interface between SiO2 and Si(001) in model 2, Si dangling bond (backed by three Si, a centre of the Pb family) with added H near the interface, 1.3 Å on the silicon side of interface no. 2
functional: HISS
remark: one site in one model; shallow levels aren't counted; a lower structure may be missing
charge state stable for all Fermi levels in the Si band gap: 0.00 e